- LaPtInGa₂ (#129), (100) surface plane, 8.8 Å thick film: r²SCAN surface energy 1.06 J/m²
- USbTe (#129), neutral point defect V_U, pure-element reservoirs, 24-atom supercell: GGA-PBEsol formation energy 1.06 eV
- Tl2ZnSnSe4 (I-42m), (100) surface, 12.0 Å film: GGA-PBEsol ionization energy 5.53 eV
- SrMg₆Au₄ (#187), neutral point defect V_Au (9-fold site), 33 atoms per supercell: vdW-DF3-opt2 density of states within about 0.4 eV of the Fermi level 0.433 states/eV per atom
- TiRu4Al3 (I4/mmm), neutral Ti vacancy, 32-atom cell, from the pure elements: r2SCAN+rVV10 (remark: doubtful: it includes the strain energy of another functional's geometry) formation energy 5.53 eV
- RuRh₄Pt₄ (#139): HSE density of states within about 0.2 eV of the Fermi level 0.958 states/eV per atom
- Rh₈Ni (#139): GGA-PBEsol formation energy 0.03 eV per atom
- NiSbAs (#31), neutral point defect Nᵢ, 24 atoms per supercell: r²SCAN largest shift of a host atom 0.495 Å